Simulation summary

- cubic LaIr2 (space group Fd-3m), neutral La-site vacancy (VLa), 24 atoms/cell: GGA-PBE average displacement of first-nearest-neighbor atoms away from the defect site -0.051 angstrom, maximum atomic displacement in the host lattice 0.431 angstrom
- trigonal Mo3CrN4 (space group P-3m1), neutral Cr-site vacancy (VCr), 32 atoms/cell: GGA-PBEsol average displacement of first-nearest-neighbor atoms away from the defect site 0.044 angstrom, maximum atomic displacement in the host lattice 0.083 angstrom
- monoclinic Hf2CN (space group P2/m), neutral Hf-site vacancy (VHf) (site 4 of 4), 24 atoms/cell: r²SCAN average displacement of first-nearest-neighbor atoms away from the defect site 0.092 angstrom, maximum atomic displacement in the host lattice 0.123 angstrom
- tetragonal GeSi2C2Sn (space group I-4m2), neutral Sn-site vacancy (VSn), 30 atoms/cell: r²SCAN average displacement of first-nearest-neighbor atoms away from the defect site 0.161 angstrom, maximum atomic displacement in the host lattice 0.165 angstrom
- Mg2GeSiO6 (space group R3), neutral O vacancy (site 1 of 2), 40-atom cell: GGA-PBEsol average displacement of first-nearest-neighbor atoms away from the defect site -0.014 angstrom, maximum atomic displacement in the host lattice 0.391 angstrom
- cubic GaNb4Se8 (space group F-43m), neutral Nb-site vacancy (VNb), 26 atoms/cell: GGA-PBE average displacement of first-nearest-neighbor atoms away from the defect site 0.003 angstrom, maximum atomic displacement in the host lattice 0.152 angstrom
- tetragonal CoNiSi4 (space group P4/mmm), neutral Ni-site vacancy (VNi), 24-atom supercell at -2% (001) epitaxial strain: GGA-PBEsol average displacement of first-nearest-neighbor atoms away from the defect site -0.062 angstrom, maximum atomic displacement in the host lattice 0.063 angstrom
- Ga2AlP2As (space group Imm2), neutral Ga vacancy (next to 4 P), 30-atom cell: GGA-PBEsol average displacement of first-nearest-neighbor atoms away from the defect site -0.160 angstrom, maximum atomic displacement in the host lattice 0.174 angstrom
- LiB2C4 (space group Cmmm), neutral Li vacancy, 28-atom cell: GGA-PBE average displacement of first-nearest-neighbor atoms away from the defect site 0.021 angstrom, maximum atomic displacement in the host lattice 0.039 angstrom
- monoclinic LiPSe2 (space group Cc), neutral P-site vacancy (VP), biaxially strained by +2.4% in the (100) plane (ordered-cell indices), supercell of 32 atoms: GGA-PBE average displacement of first-nearest-neighbor atoms away from the defect site -0.421 angstrom, maximum atomic displacement in the host lattice 1.765 angstrom
- tetragonal MgZnO2 (space group P4/mmm), neutral O-site vacancy (VO) (next to 4 Mg and 2 Zn), 32 atoms/cell: r²SCAN average displacement of first-nearest-neighbor atoms away from the defect site -0.030 angstrom, maximum atomic displacement in the host lattice 0.243 angstrom
- hexagonal MoNiP (space group P-62m), neutral P-site vacancy (VP) (3-fold site), 27 atoms/cell: GGA-PBEsol average displacement of first-nearest-neighbor atoms away from the defect site 0.003 angstrom, maximum atomic displacement in the host lattice 0.091 angstrom
- trigonal MgZn2S2Se (space group P3m1), neutral Mg-site vacancy (VMg), 24 atoms/cell: GGA-PBE average displacement of first-nearest-neighbor atoms away from the defect site -0.053 angstrom, maximum atomic displacement in the host lattice 0.102 angstrom
- luzonite-type In3GaAs4 (space group P-43m), neutral In-site vacancy (VIn), 32 atoms/cell: LDA average displacement of first-nearest-neighbor atoms away from the defect site -0.389 angstrom, maximum atomic displacement in the host lattice 0.404 angstrom
- rutile HfO2 (space group P42/mnm), neutral O vacancy, 24-atom cell: r²SCAN average displacement of first-nearest-neighbor atoms away from the defect site -0.018 angstrom, maximum atomic displacement in the host lattice 0.049 angstrom
- Cu2ZnHfS4 (space group I-4), neutral Zn-on-Hf antisite, 32-atom cell: GGA-PBEsol average displacement of first-nearest-neighbor atoms away from the defect site -0.075 angstrom, maximum atomic displacement in the host lattice 0.105 angstrom